First-principles data

Compound  Space group  Case  Method  Remark  Result
AgCuHgGeTe4  I-4  +1.6% uniaxial deformation along [110]  optPBE-vdW  -  strain energy per atom 0.882 meV per atom; σ (uniaxial, tension positive) 0.589 GPa
BaV3O8  C2/m  -1% isotropic strain within the (001) plane  PET-OMat-S (machine-learned potential)  -  strain energy per atom 1.082 meV per atom; avg. in-plane stress (+ = tension) -1.045 GPa
SrNiGe2  Cmcm  +2.4% isotropic strain within the (010) plane  PET-OMat-S (machine-learned potential)  -  strain energy per atom 7.538 meV per atom; avg. in-plane stress (+ = tension) 2.259 GPa
TiW2Al5  P4/mmm  -0.5% uniaxial deformation along [110]  EAM (force field)  -  strain energy per atom 0.151 meV per atom; σ (uniaxial, tension positive) -0.581 GPa
TaNbPd4  Cmmm  -1% biaxial strain in the (001) plane  MACE-MPA-0 (machine-learned potential)  -  strain energy per atom 4.689 meV per atom; avg. in-plane stress (+ = tension) -4.713 GPa
stannite Cu2HgSnSe4  I-42m  +2% isotropic strain within the (001) plane  r²SCAN  -  strain energy per atom 3.405 meV per atom; avg. in-plane stress (+ = tension) 1.134 GPa
Na4K2I5Cl  C2/m  applied [010]–[001] shear of +1.2%  r²SCAN  doubtful: the cell may not be fully relaxed  strain energy per atom 0.169 meV per atom
Hg3Cu7  C2/m  -1.5% uniaxial deformation along [001]  PET-OMAD-S (machine-learned potential)  -  strain energy per atom 1.097 meV per atom; σ (uniaxial, tension positive) -1.708 GPa
LaHgSbS  R-3m  -1.2% biaxial strain in the (0001) plane  r²SCAN  -  strain energy per atom 3.327 meV per atom; avg. in-plane stress (+ = tension) -1.512 GPa
K2CdSiTe4  I-42m  +2% isotropic strain within the (110) plane  PET-MAD-S 1.6 (machine-learned potential)  -  strain energy per atom 3.849 meV per atom; avg. in-plane stress (+ = tension) 0.881 GPa
WInO4  P-3m1  -3% isotropic strain within the (10-10) plane  GGA-PBEsol  -  strain energy per atom 6.909 meV per atom; avg. in-plane stress (+ = tension) -1.864 GPa
WCrNi  Imma  +2% isotropic strain within the (010) plane  PET-MAD-S 1.6 (machine-learned potential)  -  strain energy per atom 10.41 meV per atom; avg. in-plane stress (+ = tension) 6.780 GPa
Hf2TiS4Se2  Cm  +1% isotropic strain within the (001) plane  rev-vdW-DF2  -  strain energy per atom 1.916 meV per atom; avg. in-plane stress (+ = tension) 1.507 GPa
gamma-InSe  R3m  +1.2% isotropic strain within the (10-10) plane  MACE-MPA-0+D3(BJ) (machine-learned potential)  -  strain energy per atom 1.340 meV per atom; avg. in-plane stress (+ = tension) 0.578 GPa
MgHg3Se3Te  P3m1  +1.5% isotropic strain within the (11-20) plane  MS0  -  strain energy per atom 2.721 meV per atom; avg. in-plane stress (+ = tension) 1.048 GPa
BaAgBi  P6_3/mmc  +3% isotropic strain within the (11-20) plane  MACE-MPA-0 (machine-learned potential)  -  strain energy per atom 9.634 meV per atom; avg. in-plane stress (+ = tension) 1.436 GPa
Sr2AlNbO6  Fm-3m  +2.25% biaxial strain in the (111) plane, other dimensions held  r²SCAN  -  strain energy per atom 16.08 meV per atom; avg. in-plane stress (+ = tension) 9.222 GPa
MgPbSnTe3  P3m1  +3% uniaxial deformation along [0001]  PET-OMat-S (machine-learned potential)  -  strain energy per atom 3.480 meV per atom; σ (uniaxial, tension positive) 1.223 GPa
Cd3Dy  I4/mmm  -1.2% uniaxial strain along [110]  SevenNet-l3i5 (machine-learned potential)  doubtful  strain energy per atom 0.122 meV per atom; σ (uniaxial, tension positive) -0.148 GPa
PtCu3  P4/nmm  +1.2% isotropic strain within the (001) plane  PET-MAD-S 1.6 (machine-learned potential)  -  strain energy per atom 0.994 meV per atom; avg. in-plane stress (+ = tension) 0.968 GPa
Gd2Sn2O7  Fd-3m  +1.8% shear strain between [110] and [001]  rigid-ion Morse (force field)  -  strain energy per atom 1.171 meV per atom; stress in shear 1.555 GPa
Li2Ba2BiSb  Imma  -1% isotropic strain within the (001) plane  GGA-PBEsol  -  strain energy per atom 1.340 meV per atom; avg. in-plane stress (+ = tension) -0.632 GPa
C5FeO5  C2/c  -2.4% isotropic strain within the (100) plane  r2SCAN+D3(BJ)  -  strain energy per atom 1.214 meV per atom; avg. in-plane stress (+ = tension) -0.590 GPa
FeAu2In  Pmmm  +3% uniaxial deformation along [100]  PET-OMat-S (machine-learned potential)  -  strain energy per atom 3.393 meV per atom; σ (uniaxial, tension positive) 1.981 GPa
SnO2  Fd-3m  -1.2% uniaxial deformation along [110]  rigid-ion Morse (force field)  -  strain energy per atom 1.074 meV per atom; σ (uniaxial, tension positive) -1.901 GPa
Li2CN2  I4/mmm  -1% isotropic strain within the (001) plane  PET-OMat-S (machine-learned potential)  -  strain energy per atom 0.496 meV per atom; avg. in-plane stress (+ = tension) -0.660 GPa
ZnSnSb2  I-42d  +3% uniaxial deformation along [100]  vdW-DF-C09  -  strain energy per atom 4.105 meV per atom; σ (uniaxial, tension positive) 1.220 GPa
NbFeIrNi  Pmmm  -3% isotropic strain within the (001) plane  PET-OMat-S (machine-learned potential)  -  strain energy per atom 19.69 meV per atom; avg. in-plane stress (+ = tension) -8.793 GPa
PbGeSeO6  P312  -0.75% uniaxial deformation along [0001]  r²SCAN  -  strain energy per atom 0.333 meV per atom; σ (uniaxial, tension positive) -0.967 GPa
Ta2MoO8  Cmm2  +1.6% isotropic strain within the (100) plane  SevenNet-l3i5 (machine-learned potential)  -  strain energy per atom 6.877 meV per atom; avg. in-plane stress (+ = tension) 4.528 GPa
Sc3InAl2N6  Amm2  +2.4% uniaxial deformation along [010]  PET-OMAD-S (machine-learned potential)  -  strain energy per atom 5.066 meV per atom; σ (uniaxial, tension positive) 6.075 GPa
NbPd2  Immm  -1.2% biaxial strain in the (001) plane  PET-OMat-S (machine-learned potential)  -  strain energy per atom 4.911 meV per atom; avg. in-plane stress (+ = tension) -4.120 GPa